DFT results

At the ωB97X-D3(BJ) level, the gas-phase reaction Al(CH3CH(CH3)O)(CH3)2 + Si(OH)(NH2)3 → Al(CH3CH(CH3)O)(OSi(NH2)3)(CH3) + CH4 (second reactant: a molecular model of a silanol on nitride; surface modeled: silicon nitride) (remark: the new group bends back onto the metal, which a surface may not allow) shows a ΔS_rxn at 298 K and 1 bar of -80.9 J/(mol K) and a ΔZPE_rxn of 5.4 kJ mol⁻¹.
At the ωB97X-D3(BJ) level, the gas-phase reaction H2O + cyclo[OSiH2OSiH2OSiH2OSiH2] → HOSiH2OSiH2OSiH2OSiH2OH (second reactant: a molecular model of a siloxane ring of four Si; surface modeled: silica) shows a ΔS_rxn at 298 K and 1 bar of -128.1 J/(mol K) and a ΔZPE_rxn of 8.9 kJ mol⁻¹.
At the ωB97X-D3(BJ) level, the gas-phase ligand exchange Cu(Me-amd) + Si2H6 → CuH + CH3NC(CH3)N(CH3)SiH2SiH3 (Me-amd: N,N'-dimethylacetamidinate) shows a ΔS_rxn at 298 K and 1 bar of -22.0 J/(mol K) and a ΔZPE_rxn of -0.5 kJ mol⁻¹.
At the ωB97X-D3(BJ) level, the protonolysis reaction MoOF₄(g) + CH₃OH(g) → MoO(CH₃O)F₃(g) + HF(g) shows a ΔS_rxn at 298 K and 1 bar of -1.3 J/(mol K) and a ΔZPE_rxn of -6.1 kJ mol⁻¹.
At the ωB97X-D3(BJ) level, the gas-phase silylation Al(C2H5)3 + Si2H6 → Al(C2H5)2(SiH3) + SiH3CH2CH3 shows a ΔS_rxn at 298 K and 1 bar of 22.8 J/(mol K) and a ΔZPE_rxn of 3.0 kJ mol⁻¹.
At the ωB97X-D3(BJ) level, the gas-phase reaction Rh(CH₂CHCH₂)₃ + SiH₃N(CH₃)₂ → Rh(CH₂CHCH₂)₂(N(CH₃)₂) + SiH₃CH₂CHCH₂ shows a ΔS_rxn at 298 K and 1 bar of 20.3 J/(mol K) and a ΔZPE_rxn of -4.5 kJ mol⁻¹.
According to ωB97X-D3(BJ), the gas-phase exchange reaction of platinum acetylacetonate, Pt(acac)2, with AlH₃ yielding PtH(acac) and AlH₂(acac) (acac: acetylacetonate) has a ΔS_rxn at 298 K and 1 bar of 69.3 J/(mol K) and a ΔZPE_rxn of 3.4 kJ mol⁻¹.
At the ωB97X-D3(BJ) level, the gas-phase oxidative addition Ru(tmm)(CO)2 + CH3CH2I → Ru(C2H5)(tmm)I(CO)2 (tmm: trimethylenemethane) (remark: a species has a lower, rearranged form) shows a ΔS_rxn at 298 K and 1 bar of -185.8 J/(mol K) and a ΔZPE_rxn of 6.0 kJ mol⁻¹.
According to ωB97X-D3(BJ), the gas-phase ligand exchange BCl3 + AlI3 → BCl2I + AlClI2 has a ΔS_rxn at 298 K and 1 bar of 22.2 J/(mol K) and a ΔZPE_rxn of -0.8 kJ mol⁻¹.
According to ωB97X-D3(BJ), the gas-phase reaction Hf(CH3O)3Cp + SiH(NH2)3 → HfH(CH3O)2Cp + Si(NH2)3(OCH3) (second reactant: a molecular model of a hydride on nitride; surface modeled: silicon nitride) has a ΔS_rxn at 298 K and 1 bar of -5.3 J/(mol K) and a ΔZPE_rxn of -0.9 kJ mol⁻¹.
According to ωB97X-D3(BJ), the gas-phase protolysis SiH2I2 + HCOOH → SiHI2OCHO + H2 has a ΔS_rxn at 298 K and 1 bar of -47.6 J/(mol K) and a ΔZPE_rxn of -19.1 kJ mol⁻¹.
According to ωB97X-D3(BJ), the gas-phase reaction HN(CH3)2 + cyclo[OSiH2OSiH2OSiH2] → CH3N(CH3)SiH2OSiH2OSiH2OH (second reactant: a molecular model of a siloxane ring of three Si; surface modeled: silica) has a ΔS_rxn at 298 K and 1 bar of -141.6 J/(mol K) and a ΔZPE_rxn of 1.5 kJ mol⁻¹.
According to ωB97X-D3(BJ), the gas-phase abstraction Cu(iPr-amd) + H → Cu(CH3CH(CH2)NC(CH3)NCH(CH3)CH3) + H2 (iPr-amd: N,N'-diisopropylacetamidinate) has a ΔS_rxn at 298 K and 1 bar of 5.3 J/(mol K) and a ΔZPE_rxn of -6.8 kJ mol⁻¹.
At the ωB97X-D3(BJ) level, the gas-phase oxidative addition MoBr4 + NH3 → MoH(NH2)Br4 shows a ΔS_rxn at 298 K and 1 bar of -153.1 J/(mol K) and a ΔZPE_rxn of 1.5 kJ mol⁻¹.
According to ωB97X-D3(BJ), the homogeneous gas-phase silylation step TaCl₅ + SiHCl₃ → Ta(SiCl₃)Cl₄ + HCl has a ΔS_rxn at 298 K and 1 bar of -16.5 J/(mol K) and a ΔZPE_rxn of -6.0 kJ mol⁻¹.
At the ωB97X-D3(BJ) level, the homogeneous gas-phase silylation step HfI₄ + SiH₄ → Hf(SiH₃)I₃ + HI shows a ΔS_rxn at 298 K and 1 bar of 30.2 J/(mol K) and a ΔZPE_rxn of -6.5 kJ mol⁻¹.
At the ωB97X-D3(BJ) level, the formation of MoO(SiCl₂F)F₃ from MoOF₄ and SiCl₂ via gas-phase insertion shows a ΔS_rxn at 298 K and 1 bar of -153.4 J/(mol K) and a ΔZPE_rxn of 5.8 kJ mol⁻¹.
At the ωB97X-D3(BJ) level, the gas-phase abstraction SiH4 + Cl → SiH3 + HCl shows a ΔS_rxn at 298 K and 1 bar of 34.0 J/(mol K) and a ΔZPE_rxn of -8.5 kJ mol⁻¹.
At the ωB97X-D3(BJ) level, the gas-phase ligand exchange MoOF4 + AlI3 → MoOF3I + AlFI2 shows a ΔS_rxn at 298 K and 1 bar of 25.3 J/(mol K) and a ΔZPE_rxn of -0.6 kJ mol⁻¹.
According to ωB97X-D3(BJ), the homogeneous gas-phase silylation step HfF₄ + SiH₂Cl₂ → Hf(SiHCl₂)F₃ + HF has a ΔS_rxn at 298 K and 1 bar of 2.6 J/(mol K) and a ΔZPE_rxn of -2.2 kJ mol⁻¹.
At the ωB97X-D3(BJ) level, the gas-phase ligand exchange IrCl(CO)3 + Zn(C2H5)2 → Ir(C2H5)(CO)3 + Zn(C2H5)Cl shows a ΔS_rxn at 298 K and 1 bar of 4.6 J/(mol K) and a ΔZPE_rxn of 2.6 kJ mol⁻¹.
At the ωB97X-D3(BJ) level, the gas-phase insertion CuCl + SiH2 → Cu(SiH2Cl) shows a ΔS_rxn at 298 K and 1 bar of -137.2 J/(mol K) and a ΔZPE_rxn of 16.3 kJ mol⁻¹.
According to ωB97X-D3(BJ), the gas-phase reaction HfCp2Cl2 + Si(OH)(NH2)3 → Hf(OSi(NH2)3)CpCl2 + CpH (second reactant: a molecular model of a silanol on nitride; surface modeled: silicon nitride) has a ΔS_rxn at 298 K and 1 bar of 6.4 J/(mol K) and a ΔZPE_rxn of -5.2 kJ mol⁻¹.
According to ωB97X-D3(BJ), the homogeneous gas-phase silylation step Ga(C₂H₅)₃ + Si₂H₆ → Ga(C₂H₅)₂(SiH₃) + SiH₃CH₂CH₃ has a ΔS_rxn at 298 K and 1 bar of 22.3 J/(mol K) and a ΔZPE_rxn of 2.8 kJ mol⁻¹.